Within r2SCAN meta-GGA, Fe$_{3}$Ni$_{4}$Sb$_{4}$ in I-42m is found to have a density of 7.60 g/cm³, an energy above competing phases of 98 meV/atom, a cohesive energy of 3.98 eV/atom and a states at Fermi level of 0.28 per eV per atom.

Within r2SCAN meta-GGA, K$_{4}$MgTe$_{3}$O$_{12}$ in R-3m is found to have a volume of 14.4 Å³ per atom.

Cs₂AgInCl₆ double perovskite in No. 225 was studied in HSE06 hybrid DFT, where its theoretical least direct gap equals 2.37 eV.

Na2ErInTe4 in R-3m was studied in optB86b-vdW, where its density equals 5.72 g/cm³.

Within DFT (PBE), CsMnAs in P4/nmm is found to have a volume of 37.7 Å³ per atom.

Within r2SCAN meta-GGA, ZrNiCu$_{4}$ in F-43m is found to have a volume of 13.0 Å³ per atom.

Within r2SCAN meta-GGA, Zr2GaC in P63/mmc is found to have a density of 6.45 g/cm³, an energy above competing phases of 37 meV/atom and a states at Fermi level of 0.29 per eV per atom.

Within r2SCAN+rVV10, LiTiCl$_{4}$ in C2 is found to have a density of 2.54 g/cm³ and a cohesive energy of 3.96 eV/atom.

OsTa$_{3}$S$_{6}$ in P6$_{3}$22 was studied in r2SCAN meta-GGA, where its formation energy equals -1.05 eV per atom.

Within r2SCAN meta-GGA, anti-Th3P4-type Pr$_{4}$As$_{3}$ (remark: 4f moments left out) is found to have a magnetic moment of 0.00 μB per atom.

LiMnAlF$_{7}$ in Cc was studied in r2SCAN+U, where its density equals 3.50 g/cm³ and its energy above competing phases equals 36 meV/atom.

LiFeCl$_{3}$ in P6$_{3}$/mmc was studied in DFT (PBE), where its magnetic moment equals 0.00 μB per atom.